{"formula": "TaMoS₄", "sg": "Cm, #8", "xc": "rVV10", "density of electronic states g(E) within roughly 0.4 eV on either side of the Fermi level [states/eV per atom]": 0.507}
{"formula": "ZrWN2", "sg": "P-6m2", "xc": "PBE", "density of electronic states g(E) within roughly 0.4 eV on either side of the Fermi level [states/eV per atom]": 0.404}
{"formula": "HfZr₃C₂N₂", "sg": "Cmmm, #65", "case": "superlattice with 1/1 periodicity", "xc": "PBEsol", "density of electronic states g(E) within roughly 0.4 eV on either side of the Fermi level [states/eV per atom]": 0.249}
{"formula": "Zr₂CN", "sg": "P4/nmm, #129", "xc": "LDA", "density of electronic states g(E) within roughly 0.4 eV on either side of the Fermi level [states/eV per atom]": 0.227}